Computed values

Within HSE06 on r²SCAN geometries, an O atom (bonded to 3 In and 1 Zn; 3.51 Å from the defect) at an O vacancy (charge +2; the missing O was bonded to 2 Ga and 1 Zn; nearest metals Zn at 2.3 Å, Ga at 2.5 Å, Ga at 2.7 Å, In at 3.3 Å and Ga at 3.8 Å) in a-InGaZnO₄ (low density, 5.24 g/cc) (remark: such values missed their lab check; a learned potential made the glass; includes a lasting rearrangement of the glass) is found to have a ¹⁷O quadrupole coupling constant (C_Q) of 4.32 MHz.